DFT results

Q: What does vdW-DF-C09 give for AlNi2 in P-3m1 (+2% equibiaxial strain in (11-20))?
A: The electronic DOS in a window of about ±0.2 eV centered on the Fermi energy is 0.530 states/eV per atom.

Q: What does AM05 give for V4Zn5 in I4/mmm (+0.8% equibiaxial strain in (001))?
A: The electronic DOS in a window of about ±0.2 eV centered on the Fermi energy is 0.671 states/eV per atom.

Q: What does PBE+D3(BJ) give for Br2LaZr in R3m (+0.5% equibiaxial strain in (0001)) (remark: doubtful: the average over energy may be far from the value at the Fermi level itself, and can even change the other way)?
A: The electronic DOS in a window of about ±0.2 eV centered on the Fermi energy is 1.134 states/eV per atom.

Task: estimate the LDA result for L12 Pt3Zn in Pm-3m.
Answer: electronic DOS in a window of about ±0.2 eV centered on the Fermi energy 0.820 states/eV per atom and average Fermi velocity 4.603 10⁵ m/s

Task: estimate the PBE result for Mo3Nb in P2/m.
Answer: electronic DOS in a window of about ±0.2 eV centered on the Fermi energy 0.495 states/eV per atom and average Fermi velocity 7.023 10⁵ m/s

Task: estimate the PBE result for Au3Co3Fe2 in Pmmm.
Answer: electronic DOS in a window of about ±0.2 eV centered on the Fermi energy 0.842 states/eV per atom, spin polarisation near the Fermi level -65.34 % and largest single-site spin moment (m_max) 2.977 μB

Q: What does PBE give for PdPt in Imm2 (in the unit cell of NiPt)?
A: The electronic DOS in a window of about ±0.2 eV centered on the Fermi energy is 1.444 states/eV per atom.

Q: What does PBEsol give for CrP in P63/mmc?
A: The electronic DOS in a window of about ±0.2 eV centered on the Fermi energy is 0.601 states/eV per atom and the average Fermi velocity is 3.571 10⁵ m/s.

Q: What does LDA give for hcp Ru in P63/mmc (-1.5% equibiaxial strain in (10-10))?
A: The electronic DOS in a window of about ±0.2 eV centered on the Fermi energy is 0.741 states/eV per atom, the average Fermi velocity is 6.942 10⁵ m/s, the total energy per atom referenced to zero strain is 15.95 meV per atom and the average in-plane normal stress (+ tensile, − compressive) is -12.50 GPa.

In the lab, unstrained MnS (α, Fm-3m) shows an ordered moment of 5 μB (for Mn, 4.2 K).
Task: estimate the PBE result for alabandite (MnS) (in the unit cell of MgS).
Answer: electronic DOS in a window of about ±0.2 eV centered on the Fermi energy 0.446 states/eV per atom, average Fermi velocity 4.689 10⁵ m/s, spin polarisation near the Fermi level 15.57 % and largest single-site spin moment (m_max) 4.277 μB

Task: estimate the rSCAN result for Hf2Ta2NbC5 in R-3m.
Answer: electronic DOS in a window of about ±0.2 eV centered on the Fermi energy 0.244 states/eV per atom

Q: What does r2SCAN+rVV10 give for CuZr in Pm-3m?
A: The electronic DOS in a window of about ±0.2 eV centered on the Fermi energy is 1.410 states/eV per atom, the average Fermi velocity is 2.866 10⁵ m/s and the largest single-site spin moment (m_max) is 0.001 μB.

Task: estimate the r2SCAN+rVV10 result for Co2FeNi4Pt in P-4m2.
Answer: electronic DOS in a window of about ±0.2 eV centered on the Fermi energy 0.759 states/eV per atom, spin polarisation near the Fermi level -60.18 % and largest single-site spin moment (m_max) 2.988 μB

Q: What does PBEsol give for NbO6Pb2Zr in P4mm?
A: The electronic DOS in a window of about ±0.2 eV centered on the Fermi energy is 0.276 states/eV per atom.

Task: estimate the PBEsol result for CaCdGe2Li4 in R-3m (-1% equibiaxial strain in (0001)).
Answer: electronic DOS in a window of about ±0.2 eV centered on the Fermi energy 0.243 states/eV per atom

Task: estimate the vdW-DF-C09 result for CoFe4 in I4/mmm.
Answer: electronic DOS in a window of about ±0.2 eV centered on the Fermi energy 0.722 states/eV per atom, spin polarisation near the Fermi level 24.85 % and largest single-site spin moment (m_max) 2.545 μB